First-principles data

With r2SCAN+rVV10, we obtain for C₁₂H₂₄Br₂FeN₂₄O₆ [P1̄] an elastic constant C44 of 10.8 GPa, an elastic constant C55 of 11.5 GPa, an elastic constant C66 of 18.8 GPa, an elastic constant C14 of -3.1 GPa, an elastic constant C15 of -4.0 GPa and an elastic constant C16 of 10.6 GPa.

With r2SCAN+U, we obtain for CaVF₅ [P2₁/c] an elastic constant C11 of 64.7 GPa, an elastic constant C12 of 56.3 GPa, an elastic constant C13 of 33.0 GPa, an elastic constant C22 of 105 GPa, an elastic constant C23 of 35.0 GPa and an elastic constant C33 of 106 GPa.

With r2SCAN+U, we obtain for BaCr(AsO₄)₂ [C2/m] an elastic constant C44 of 40.2 GPa, an elastic constant C55 of 44.2 GPa, an elastic constant C66 of 42.9 GPa, an elastic constant C15 of -18.6 GPa, an elastic constant C25 of -16.2 GPa and an elastic constant C35 of -17.5 GPa.

With r²SCAN, we obtain for FeCo₂Al₈ [Immm] an elastic constant C44 of 114 GPa, an elastic constant C55 of 116 GPa and an elastic constant C66 of 78.6 GPa.

With r2SCAN+rVV10, we obtain for Rb₂Sc₂As₂O [I4/mmm] an elastic constant C11 of 116 GPa, an elastic constant C12 of 50.6 GPa, an elastic constant C13 of 12.5 GPa, an elastic constant C33 of 45.3 GPa, an elastic constant C44 of 12.0 GPa and an elastic constant C66 of 73.5 GPa.

Calculations on LaRuC₂ [Amm2] with r²SCAN yield an elastic constant C44 of 16.0 GPa, an elastic constant C55 of 45.7 GPa and an elastic constant C66 of 48.9 GPa.

Calculations on La₆MnGe₂S₁₄ [P3] with r²SCAN yield an elastic constant C11 of 106 GPa, an elastic constant C12 of 39.6 GPa, an elastic constant C13 of 47.2 GPa, an elastic constant C33 of 96.9 GPa, an elastic constant C44 of 37.6 GPa and an elastic constant C14 of 2.1 GPa.

With r²SCAN, we obtain for CoSbSe [Pmn21] an elastic constant C11 of 189 GPa, an elastic constant C12 of 80.5 GPa, an elastic constant C13 of 43.9 GPa, an elastic constant C22 of 196 GPa, an elastic constant C23 of 56.4 GPa and an elastic constant C33 of 248 GPa.